Relaxed structures from a DFT study of Au on B's site at the B core of the 90° Shockley partial in BAs (F-43m)

They can include metastable forms and reference structures, such as a clean host or a free molecule. Learned potentials proposed many of the starting structures, and made any amorphous part.

The defect in the dipole's cell (As288AuB287), relaxed in r2SCAN:
576
Lattice="16.5858 -16.6472 0.0114 18.557 16.6472 -0.0169 0 0 13.5337" pbc="T T T"
As 17.324 -14.205 0.024
B 19.233 -13.493 0.022
As 13.285 -11.445 0.017
As 19.149 -11.422 0.015
B 15.237 -10.74 0.019
B 21.065 -10.699 0.007
As 9.282 -8.682 0.018
As 15.204 -8.659 0.017
As 21.038 -8.646 0.007
B 11.256 -7.967 0.005
B 17.161 -7.966 0.015
As 17.182 -5.89 0.018
As 22.987 -5.911 0.001
B 24.932 -5.253 0.012
B 7.259 -5.171 0.012
B 13.264 -5.179 0.016
B 19.145 -5.2 0.013
As 24.968 -3.203 0.025
As 7.189 -3.077 0.005
As 13.344 -3.09 0.022
As 19.229 -3.127 0.016
B 3.217 -2.428 0.024
B 15.358 -2.415 0.019
B 21.202 -2.446 0.006
As 15.579 -0.34 0.035
B 0.991 0.355 0.033
B 17.564 0.352 0.017
As 17.796 2.425 0.018
As 29.995 2.371 0.014
B 25.828 3.013 0.026
B 19.787 3.118 0.015
B 31.935 3.124 0.01
As 25.85 5.13 0.011
As 19.892 5.194 0.009
B 27.841 5.842 0.004
B 16.029 5.911 -0.001
B 21.875 5.875 0.011
As 16.059 7.972 -0.001
As 21.907 7.961 0.006
B 12.195 8.645 -0.005
B 18 8.665 0
B 23.877 8.654 0.01
As 12.186 10.683 0.013
As 17.979 10.735 -0.002
As 23.86 10.751 0.003
B 14.108 11.381 -0.012
B 19.917 11.434 0
As 19.839 13.51 0
B 15.945 14.182 -0.011
B 26.911 -2.582 0.086
As 2.99 -0.337 0.065
B 6.731 0.394 0.069
As 27.21 -0.581 0.344
B 11.592 0.623 0.347
B 9.929 0.565 1.037
As 8.958 2.382 1.515
As 10.304 -3.01 1.598
As 29.479 -0.55 1.566
As 11.207 5.532 1.604
B 7.357 5.972 1.634
As 14.407 -14.216 1.71
B 16.331 -13.501 1.714
As 16.236 -11.429 1.709
As 22.033 -11.393 1.689
B 12.256 -10.785 1.708
B 18.171 -10.729 1.707
As 12.237 -8.674 1.702
As 18.137 -8.658 1.705
As 23.928 -8.643 1.672
B 8.292 -7.966 1.71
B 14.212 -7.972 1.71
B 20.079 -7.958 1.7
B 25.87 -7.995 1.683
As 25.872 -5.963 1.7
As 14.232 -5.878 1.713
As 20.098 -5.894 1.703
As 8.291 -5.841 1.699
B 27.809 -5.325 1.733
B 16.214 -5.195 1.711
B 22.048 -5.212 1.696
B 10.281 -5.129 1.655
As 4.245 -3.102 1.718
As 16.298 -3.114 1.717
As 22.121 -3.144 1.702
B 29.706 -2.576 1.69
B 24.075 -2.482 1.714
B 6.202 -2.362 1.732
B 12.382 -2.351 1.691
B 18.289 -2.425 1.708
As 18.491 -0.352 1.704
As 24.257 -0.401 1.701
B 20.498 0.34 1.685
B 33.236 0.346 1.685
B 14.694 0.367 1.736
As 14.878 2.438 1.714
As 20.751 2.41 1.697
As 3.63 2.456 1.709
B 28.872 2.978 1.701
B 16.85 3.127 1.706
B 22.787 3.073 1.699
B 5.508 3.199 1.689
As 28.829 5.115 1.695
As 16.961 5.199 1.697
As 22.861 5.164 1.698
B 24.862 5.831 1.714
B 18.926 5.892 1.698
B 13.171 5.963 1.681
As 13.179 8.006 1.692
As 18.967 7.968 1.695
As 24.879 7.952 1.701
B 15.109 8.674 1.691
B 20.926 8.663 1.696
As 15.08 10.725 1.691
As 20.911 10.747 1.694
B 17 11.426 1.69
B 22.866 11.457 1.696
As 16.923 13.492 1.684
B 18.833 14.202 1.69
As 18.62 16.293 1.697
As 27.81 -3.303 1.773
As 12.731 -0.273 1.796
B 3.962 0.379 1.77
As 26.746 2.312 1.759
Au 11.213 3.198 1.805
As 6.031 -0.26 1.868
B 26.226 0.284 1.884
As 9.866 -0.254 3.074
B 9.403 -2.309 3.302
As 32.293 -0.379 3.35
B 30.269 0.306 3.322
B 8.313 3.289 3.284
As 8.325 5.306 3.302
As 17.327 -14.204 3.405
B 19.234 -13.488 3.409
As 13.282 -11.451 3.398
As 19.148 -11.423 3.398
B 15.235 -10.744 3.399
B 21.068 -10.716 3.39
As 9.28 -8.687 3.399
As 15.204 -8.663 3.398
As 21.037 -8.659 3.389
B 11.25 -7.958 3.389
B 17.161 -7.968 3.396
B 22.969 -7.974 3.373
As 17.183 -5.892 3.398
As 22.975 -5.932 3.386
As 11.258 -5.839 3.374
B 24.914 -5.297 3.388
B 13.253 -5.165 3.403
B 19.144 -5.199 3.394
B 7.309 -5.114 3.401
As 24.941 -3.27 3.401
As 30.643 -3.203 3.402
As 13.311 -3.07 3.422
As 19.231 -3.127 3.396
As 7.296 -2.976 3.398
B 3.199 -2.433 3.402
B 15.341 -2.41 3.413
B 21.196 -2.439 3.393
As 21.38 -0.366 3.39
As 2.971 -0.34 3.417
B 23.343 0.295 3.392
B 0.995 0.357 3.393
B 17.564 0.353 3.416
As 17.799 2.426 3.399
As 23.723 2.358 3.42
As 29.97 2.378 3.375
As 6.429 2.559 3.423
B 19.792 3.116 3.388
B 31.925 3.116 3.378
As 25.845 5.122 3.428
As 14.056 5.196 3.393
As 19.895 5.195 3.387
B 27.839 5.835 3.394
B 16.007 5.888 3.388
B 21.881 5.878 3.387
B 10.251 5.961 3.362
As 10.252 8.007 3.379
As 16.05 7.956 3.386
As 21.915 7.97 3.385
B 12.2 8.642 3.392
B 17.992 8.656 3.386
B 23.892 8.671 3.389
As 12.19 10.676 3.408
As 17.974 10.728 3.382
As 23.887 10.783 3.385
B 14.105 11.388 3.39
B 19.91 11.428 3.384
As 19.83 13.503 3.38
B 15.942 14.183 3.375
B 26.854 -2.6 3.466
As 15.556 -0.336 3.451
B 11.821 0.276 3.541
B 25.816 3.002 3.465
B 14.021 3.12 3.452
As 26.629 -0.596 3.688
B 6.925 0.567 3.7
As 12.162 2.299 3.728
B 8.57 0.556 4.418
As 9.185 2.518 4.941
As 24.274 -0.523 5.025
B 7.368 5.959 5.024
As 14.392 -14.22 5.09
B 16.322 -13.507 5.096
As 16.23 -11.434 5.092
As 22.031 -11.384 5.091
B 12.279 -10.754 5.089
B 18.166 -10.734 5.09
As 12.251 -8.66 5.081
As 18.132 -8.663 5.088
As 23.933 -8.647 5.06
B 8.288 -7.974 5.092
B 14.22 -7.965 5.088
B 20.072 -7.967 5.082
B 25.869 -7.98 5.082
As 8.289 -5.852 5.089
As 14.24 -5.88 5.09
As 20.088 -5.906 5.085
As 25.872 -5.947 5.087
B 27.809 -5.3 5.111
B 16.219 -5.196 5.09
B 22.031 -5.231 5.078
B 10.273 -5.139 5.073
As 27.801 -3.268 5.137
As 22.096 -3.178 5.084
As 4.224 -3.123 5.086
As 16.308 -3.12 5.094
As 10.293 -3.023 5.056
B 24.032 -2.543 5.081
B 29.665 -2.502 5.082
B 6.158 -2.371 5.086
B 18.294 -2.425 5.088
As 18.495 -0.351 5.096
As 29.495 -0.408 5.055
B 20.47 0.346 5.08
B 33.231 0.345 5.054
B 3.844 0.372 5.122
As 26.984 2.334 5.144
As 14.944 2.432 5.134
As 20.733 2.416 5.086
As 3.618 2.461 5.096
B 16.898 3.123 5.111
B 22.75 3.096 5.086
B 28.95 3.079 5.091
B 5.492 3.22 5.109
As 11.186 5.217 5.055
As 16.969 5.197 5.084
As 22.848 5.178 5.084
As 28.877 5.167 5.081
B 13.122 5.9 5.079
B 18.931 5.89 5.08
B 24.846 5.852 5.096
As 13.148 7.951 5.081
As 18.968 7.965 5.077
As 24.872 7.959 5.085
B 15.086 8.641 5.075
B 20.926 8.657 5.078
As 15.074 10.697 5.073
As 20.907 10.738 5.074
B 16.994 11.418 5.073
B 22.858 11.442 5.075
As 16.924 13.491 5.069
B 18.839 14.201 5.073
As 18.635 16.293 5.065
B 12.349 -2.409 5.165
As 5.797 -0.288 5.175
B 14.597 0.356 5.171
B 11.122 3.155 5.188
As 12.526 -0.346 5.314
B 27.542 0.297 5.26
As 8.673 -0.271 6.418
B 9.136 -2.335 6.673
B 23.393 0.3 6.724
B 30.411 0.301 6.727
B 8.332 3.256 6.664
As 8.319 5.284 6.709
B 10.248 5.949 6.733
As 10.251 7.981 6.748
As 17.319 -14.206 6.792
B 19.226 -13.494 6.793
As 13.284 -11.446 6.783
As 19.148 -11.423 6.782
B 15.236 -10.74 6.785
B 21.064 -10.698 6.776
As 9.28 -8.687 6.784
As 15.202 -8.66 6.783
As 21.036 -8.646 6.774
B 11.254 -7.973 6.772
B 17.159 -7.967 6.781
B 22.972 -7.961 6.755
As 11.273 -5.867 6.758
As 17.18 -5.891 6.783
As 22.983 -5.915 6.767
B 24.927 -5.261 6.781
B 7.257 -5.174 6.779
B 13.271 -5.202 6.793
B 19.141 -5.2 6.778
As 24.958 -3.215 6.788
As 30.641 -3.217 6.759
As 7.19 -3.082 6.774
As 13.356 -3.128 6.806
As 19.225 -3.127 6.781
B 26.894 -2.588 6.849
B 3.215 -2.43 6.792
B 15.363 -2.429 6.791
B 21.191 -2.442 6.772
As 15.589 -0.353 6.809
As 21.394 -0.368 6.757
As 32.353 -0.375 6.752
As 2.989 -0.339 6.833
B 17.569 0.348 6.786
B 0.99 0.354 6.802
B 6.739 0.394 6.848
As 17.821 2.421 6.794
As 23.732 2.362 6.753
As 29.994 2.37 6.78
As 6.478 2.489 6.777
B 25.816 2.997 6.788
B 19.799 3.118 6.785
B 31.933 3.125 6.776
B 14.007 3.176 6.792
As 25.845 5.12 6.776
As 14.081 5.227 6.774
As 19.894 5.193 6.775
B 27.837 5.836 6.77
B 16.024 5.905 6.772
B 21.875 5.876 6.776
As 16.055 7.966 6.769
As 21.907 7.961 6.773
B 12.19 8.642 6.771
B 17.996 8.662 6.768
B 23.877 8.652 6.776
As 12.183 10.682 6.786
As 17.978 10.732 6.766
As 23.86 10.749 6.77
B 14.105 11.38 6.757
B 19.915 11.433 6.767
As 19.838 13.508 6.767
B 15.942 14.181 6.758
As 12.067 2.543 6.865
As 27.13 -0.588 7.093
B 11.607 0.552 7.094
B 9.95 0.557 7.772
As 29.462 -0.539 8.32
As 9.319 2.539 8.295
As 23.928 -8.645 8.438
B 25.87 -7.997 8.448
B 10.282 -5.132 8.421
As 10.306 -3.015 8.364
As 24.203 -0.403 8.445
As 11.203 5.315 8.443
B 7.357 5.971 8.4
As 14.402 -14.216 8.476
B 16.324 -13.502 8.479
As 16.233 -11.43 8.475
As 22.034 -11.394 8.455
B 12.254 -10.789 8.475
B 18.167 -10.729 8.472
As 12.236 -8.679 8.47
As 18.134 -8.659 8.471
B 8.291 -7.969 8.476
B 14.213 -7.981 8.481
B 20.074 -7.958 8.465
As 25.872 -5.969 8.461
As 14.235 -5.892 8.486
As 20.093 -5.895 8.468
As 8.291 -5.844 8.466
B 27.802 -5.312 8.506
B 16.215 -5.202 8.48
B 22.041 -5.215 8.461
As 27.797 -3.283 8.54
As 4.243 -3.105 8.485
As 16.301 -3.123 8.487
As 22.109 -3.149 8.464
B 29.698 -2.565 8.455
B 24.058 -2.487 8.473
B 6.198 -2.367 8.498
B 12.391 -2.37 8.466
B 18.286 -2.43 8.477
As 18.477 -0.355 8.478
B 20.46 0.341 8.455
B 33.234 0.345 8.452
B 3.961 0.376 8.536
B 14.701 0.361 8.505
As 26.732 2.303 8.526
As 14.916 2.439 8.476
As 20.751 2.41 8.469
As 3.628 2.455 8.473
B 28.869 2.973 8.467
B 16.877 3.128 8.477
B 22.781 3.078 8.466
B 5.503 3.197 8.452
B 11.166 3.313 8.467
As 28.825 5.111 8.461
As 16.971 5.2 8.464
As 22.858 5.167 8.466
B 24.86 5.828 8.479
B 13.142 5.94 8.456
B 18.932 5.893 8.465
As 24.879 7.95 8.468
As 13.16 7.977 8.461
As 18.968 7.969 8.461
B 15.091 8.661 8.459
B 20.927 8.663 8.462
As 15.074 10.716 8.457
As 20.911 10.746 8.461
B 16.995 11.421 8.456
B 22.865 11.455 8.463
As 16.92 13.488 8.451
B 18.831 14.2 8.456
As 18.617 16.29 8.464
As 6.027 -0.268 8.635
As 12.738 -0.3 8.553
B 26.166 0.278 8.655
As 9.844 -0.245 9.798
B 8.33 3.281 10.006
B 22.963 -7.976 10.135
As 22.97 -5.936 10.148
As 11.259 -5.84 10.141
B 24.909 -5.304 10.143
B 9.403 -2.305 10.062
As 21.346 -0.369 10.149
As 32.287 -0.38 10.115
B 23.299 0.301 10.122
B 30.26 0.305 10.08
As 29.968 2.377 10.14
As 12.029 2.482 10.092
B 31.924 3.115 10.144
As 14.07 5.213 10.144
As 8.323 5.304 10.07
B 10.242 5.984 10.116
As 10.247 8.008 10.136
As 16.051 7.959 10.148
As 17.974 10.729 10.148
B 19.91 11.428 10.15
As 19.829 13.502 10.146
B 15.94 14.184 10.14
As 17.32 -14.205 10.168
B 19.223 -13.489 10.166
As 13.281 -11.453 10.165
As 19.144 -11.424 10.162
B 15.235 -10.747 10.167
B 21.063 -10.713 10.15
As 9.28 -8.687 10.166
As 15.204 -8.668 10.168
As 21.032 -8.659 10.152
B 11.25 -7.959 10.157
B 17.16 -7.971 10.165
As 17.182 -5.896 10.167
B 13.255 -5.17 10.175
B 19.142 -5.203 10.162
B 7.31 -5.114 10.166
As 24.925 -3.288 10.153
As 30.64 -3.201 10.163
As 13.316 -3.073 10.186
As 19.225 -3.132 10.164
As 7.296 -2.977 10.161
B 26.826 -2.592 10.249
B 3.197 -2.434 10.167
B 15.345 -2.413 10.182
B 21.187 -2.445 10.157
As 2.967 -0.342 10.181
As 15.562 -0.338 10.217
B 0.992 0.356 10.158
B 11.785 0.394 10.217
B 17.564 0.352 10.189
As 17.813 2.425 10.164
As 23.715 2.361 10.184
As 6.45 2.557 10.154
B 25.815 3.001 10.233
B 13.98 3.147 10.156
B 19.8 3.119 10.159
As 25.843 5.122 10.195
As 19.899 5.197 10.155
B 27.839 5.833 10.161
B 16.018 5.895 10.152
B 21.883 5.881 10.156
As 21.916 7.972 10.153
B 12.193 8.647 10.153
B 17.993 8.657 10.152
B 23.892 8.671 10.155
As 12.189 10.679 10.172
As 23.887 10.783 10.151
B 14.103 11.39 10.154
As 26.52 -0.588 10.526
B 6.917 0.562 10.456
B 8.563 0.555 11.159
As 24.237 -0.559 11.7
As 9.169 2.518 11.677
B 11.101 3.193 11.726
As 22.024 -11.38 11.848
As 12.252 -8.658 11.849
As 23.929 -8.643 11.822
B 20.072 -7.969 11.848
B 25.859 -7.958 11.822
As 25.868 -5.934 11.846
B 22.031 -5.237 11.843
B 10.276 -5.132 11.838
As 22.085 -3.187 11.847
As 10.293 -3.01 11.811
B 24.026 -2.573 11.837
B 29.664 -2.503 11.844
B 6.157 -2.372 11.848
As 29.489 -0.409 11.813
B 33.227 0.344 11.818
As 14.921 2.443 11.839
As 3.608 2.461 11.844
B 16.885 3.13 11.849
B 5.477 3.225 11.827
As 16.973 5.202 11.844
As 28.878 5.169 11.849
As 11.176 5.259 11.79
B 13.123 5.91 11.829
B 18.935 5.892 11.847
B 7.361 5.961 11.786
As 13.15 7.959 11.838
As 18.969 7.967 11.843
B 15.089 8.645 11.838
B 20.927 8.658 11.845
As 15.076 10.7 11.837
As 20.907 10.739 11.841
B 16.995 11.42 11.838
B 22.858 11.442 11.841
As 16.925 13.492 11.834
B 18.839 14.201 11.838
As 18.633 16.293 11.831
As 14.391 -14.22 11.857
B 16.322 -13.508 11.862
As 16.23 -11.435 11.86
B 12.28 -10.753 11.856
B 18.166 -10.735 11.857
As 18.132 -8.665 11.856
B 8.29 -7.97 11.858
B 14.221 -7.965 11.857
As 14.24 -5.878 11.859
As 20.087 -5.909 11.852
As 8.291 -5.847 11.854
B 27.809 -5.298 11.872
B 16.22 -5.196 11.859
As 27.799 -3.268 11.905
As 4.223 -3.124 11.852
As 16.308 -3.119 11.864
B 12.338 -2.363 11.899
B 18.295 -2.426 11.858
As 18.496 -0.351 11.87
As 5.792 -0.291 11.932
B 20.475 0.346 11.851
B 3.839 0.373 11.884
B 14.595 0.375 11.918
As 26.986 2.342 11.916
As 20.735 2.418 11.858
B 22.753 3.096 11.856
B 28.954 3.081 11.858
As 22.85 5.18 11.853
B 24.848 5.855 11.864
As 24.873 7.962 11.852
As 12.517 -0.26 12.003
B 27.53 0.299 12.043
As 8.669 -0.273 13.167
As 12.138 2.511 13.268
B 9.143 -2.338 13.438
B 8.286 3.26 13.383
B 10.224 5.999 13.45
B 22.975 -7.958 13.521
As 11.272 -5.859 13.523
As 30.644 -3.216 13.523
As 21.436 -0.377 13.507
As 32.353 -0.374 13.518
B 23.486 0.303 13.483
B 30.406 0.298 13.492
As 23.757 2.371 13.516
As 6.426 2.492 13.502
B 14.019 3.193 13.522
As 14.086 5.243 13.521
As 8.309 5.29 13.472
As 10.237 8.029 13.489
